Computed values

α-cristobalite SiO2(101) with 4.9 single silanols per nm², band of the wag of CH2 bonded to C and O (the higher in wavenumber of 2 such; one mode per cell) at the reacting site after the step O-HfCl3* + glycol → O-HfCl2(OCH2CH2OH)* + HCl (earlier: HfCl4 binds at O-H and loses Cl as HCl), 1.6 nm² cell by DFT (PBEsol) (remark: not checked against measurements; another conformer than in r2SCAN+rVV10; the product may have lower forms; rough, from few k-points) → in-plane IR intensity per cell (x + y) 1.3 km/mol